Computed values

HfU3Cs2O12 (R-3m) by r²SCAN → nearest-neighbour U–O distance 2.00 Å, nearest-neighbour Hf–O distance 2.07 Å, nearest-neighbour Cs–O distance 3.41 Å
VSn2I6 (C2/m) by r2SCAN+U+rVV10 → nearest-neighbour V–I distance 2.89 Å, nearest-neighbour Sn–I distance 3.12 Å
C11H18N2O2 (P-1) by r2SCAN+rVV10 → nearest-neighbour H–N distance 1.03 Å, nearest-neighbour C–H distance 1.09 Å, nearest-neighbour C–O distance 1.24 Å, nearest-neighbour C–N distance 1.34 Å, C–C nearest-neighbor distance 1.51 Å
ScMgPd4Sn2 (R-3m) by r²SCAN → nearest-neighbour Pd–Sn distance 2.79 Å, nearest-neighbour Mg–Pd distance 2.80 Å, nearest-neighbour Sc–Pd distance 2.82 Å
Nb3Zr2Si4 (P2_1/c) by r²SCAN → Si–Si nearest-neighbor distance 2.41 Å, nearest-neighbour Nb–Si distance 2.55 Å, nearest-neighbour Zr–Si distance 2.75 Å
Ga2Ca3Si2 (C2/m) by r²SCAN → nearest-neighbour Ga–Si distance 2.44 Å, nearest-neighbour Ca–Si distance 3.01 Å, nearest-neighbour Ca–Ga distance 3.06 Å
Y6Si2SbTe3 (C2/m) by r2SCAN+rVV10 → nearest-neighbour Y–Si distance 2.84 Å, nearest-neighbour Y–Sb distance 3.01 Å, nearest-neighbour Y–Te distance 3.08 Å
V2BaLi2O7 (R32) by r²SCAN → nearest-neighbour V–O distance 1.69 Å, nearest-neighbour Li–O distance 1.86 Å, nearest-neighbour Ba–O distance 2.71 Å
MoAg2O2F4 (C2/m) by r2SCAN+rVV10 → nearest-neighbour Mo–O distance 1.79 Å, nearest-neighbour Mo–F distance 1.92 Å, nearest-neighbour Ag–O distance 2.21 Å
CoSc4Sb (C2/c) by r²SCAN → nearest-neighbour Sc–Co distance 2.60 Å, nearest-neighbour Sc–Sb distance 3.01 Å
TiAg2K2Te4 (C222) by r2SCAN+rVV10 → nearest-neighbour Ti–Te distance 2.65 Å, nearest-neighbour Ag–Te distance 2.77 Å, nearest-neighbour K–Te distance 3.65 Å
HfPd14Zn (P4/mmm) by r²SCAN → nearest-neighbour Pd–Zn distance 2.74 Å, nearest-neighbour Hf–Pd distance 2.75 Å, Pd–Pd nearest-neighbor distance 2.75 Å
Al3IrZr2 (P6_3/mmc) by r²SCAN → nearest-neighbour Ir–Al distance 2.60 Å, nearest-neighbour Zr–Al distance 3.04 Å
Al6Cu6Mg (Immm) by r²SCAN → Cu–Cu nearest-neighbor distance 2.49 Å, nearest-neighbour Cu–Al distance 2.50 Å, Al–Al nearest-neighbor distance 2.61 Å, nearest-neighbour Mg–Al distance 2.91 Å
EuKI3 (Cmcm) by r2SCAN+rVV10 → nearest-neighbour Eu–I distance 3.20 Å, nearest-neighbour K–I distance 3.48 Å
In3Zr2Hf4N3 (C2/c) by r²SCAN → nearest-neighbour Hf–N distance 2.23 Å, nearest-neighbour Zr–N distance 2.28 Å, nearest-neighbour Hf–In distance 3.09 Å